DFT results

* Ni₃PdSi₄ (P2₁/m, no. 11): r²SCAN resistivity ρ at 300 K 14.1 μΩ cm
* Cs₂Cl (P-3m1, no. 164): PBEsol resistivity ρ at 300 K 17.6 μΩ cm
* Zr₂AsP (P6₃/mmc, no. 194): PBEsol resistivity ρ at 300 K 22.7 μΩ cm
* Hf₅Mo₉N₅ (P4/mmm, no. 123): r²SCAN resistivity ρ at 300 K 25.2 μΩ cm
* LiCu2O3 (Pmmn): PBEsol resistivity ρ at 300 K 19.4 μΩ cm
* Ca₂N (dicalcium nitride) (R-3m, no. 166): PBEsol resistivity ρ at 300 K 11.0 μΩ cm
* LiCu (R-3m, no. 166): r²SCAN resistivity ρ at 300 K 10.1 μΩ cm
* ScTiNbB₆ (P6mm, no. 183): r²SCAN resistivity ρ at 300 K 10.9 μΩ cm